Calculated properties

Task: estimate the r²SCAN result for Ba2CuAgSb2 [#187] ([11-20] axis strained uniaxially by -1%).
Answer: E_strained − E_unstrained 0.889 meV atom⁻¹ and stress along the uniaxial loading direction (positive for tension) -0.875 GPa

Task: estimate the PET-OMat-S (machine-learned potential) result for In3Al2P2Sb3 [#160] ([1-100] axis strained uniaxially by +2.4%).
Answer: atomic volume 30.1 Å³ per atom

Q: What does r²SCAN give for GdCoGe3 [#65]?
A: The enthalpy of formation is -0.49 eV atom⁻¹.

Task: estimate the GGA-PBEsol result for Na2BrI [#166] (ordered, space group P2/m, 50% unlike pairs).
Answer: atomic volume 29.2 Å³ per atom

Q: What does r²SCAN give for RbLiGeF6 [P312] (+1% biaxial strain in the (11-20) plane)?
A: The onset of the high-absorption region (α ≥ 10/μm) is 8.004 eV, the R at 589 nm is 2.540 %, the n(589 nm) is 1.379, the absorption index k at 589 nm is 0.000, the n(193 nm) is 1.470 and the absorption index k at 193 nm is 0.000.

Q: What does MACE-MPA-0 (machine-learned potential) give for In5AlAs3Sb3 [Amm2]?
A: The K0 is 45 GPa.

Task: estimate the rVV10 result for C20H10N4S2 [#2] (under an applied pressure of 1 GPa).
Answer: atomic volume 10.4 Å³ per atom

Q: What does rev-vdW-DF2 give for Al3Se2S [P3m1] (on the lattice of Ga3Se2S)?
A: The computed Eg is 1.02 eV.

Task: estimate the MS-PBEl result for Mn2Fe2Ge2N [C2/m].
Answer: magnetic moment 1.07 μB/atom

Task: estimate the GFN1-xTB (tight binding) result for TiWS2Se2 [#164] (remark: doubtful: it relaxed to a cell whose proportions differ from the given one's by over 8%; without LO-TO splitting).
Answer: highest Γ-point phonon frequency 413 1/cm

Task: estimate the HSE result for MnPdSeS3 [#8] ([010] axis strained uniaxially by -0.8%).
Answer: magnetic moment 0.50 μB/atom

Q: What does GFN1-xTB (tight binding) give for Zr2Ti5C3N4 [#160] ((0001) biaxial strain, ε∥ = +2.4%, ε⊥ = 0) (remark: doubtful: the cell isn't fully relaxed)?
A: The E_strained − E_unstrained is 12.37 meV atom⁻¹ and the mean in-plane stress σ∥ (positive = tensile) is 10.43 GPa.

Q: What does GGA-PBEsol give for Fe2Co [#164] (+1.2% equibiaxial strain in (0001))?
A: The orbital magnetic moment μL of the most magnetic species is 0.054 Bohr magnetons, the E_strained − E_unstrained is 4.015 meV atom⁻¹ and the mean in-plane stress σ∥ (positive = tensile) is 5.109 GPa.

Q: What does r²SCAN give for YSc2Al2N5 [#12] (-0.5% equibiaxial strain in (001))?
A: The mh* (harmonic average over directions) is 0.484 m₀, the E_strained − E_unstrained is 0.948 meV atom⁻¹ and the mean in-plane stress σ∥ (positive = tensile) is -2.493 GPa.

Task: estimate the r²SCAN result for Ag3Hg2In3Se8 [P-4].
Answer: atomic volume 28.4 Å³ per atom

Q: What does PET-MAD-S 1.6 (machine-learned potential) give for Pb4SSe2Te [#99]?
A: The lowest q = 0 optical phonon frequency ν_opt (minus sign if imaginary) is -70.71 1/cm.